{"compound": "HfSnVS6", "space_group": "P312, no. 149", "method": "r²SCAN+D3(BJ)", "V/N [Å³ per atom]": 21.0}
{"compound": "CaTeF6", "space_group": "C2/m, no. 12", "method": "DD-RSH-CAM", "onset energy of strong light absorption (abs. coeff. 10/μm) [eV]": 8.511, "reflectance at 589 nm [%]": 3.075, "589 nm refractive index": 1.425, "absorption index k at 589 nm": 0.000, "193 nm refractive index": 1.563, "absorption index k at 193 nm": 0.000}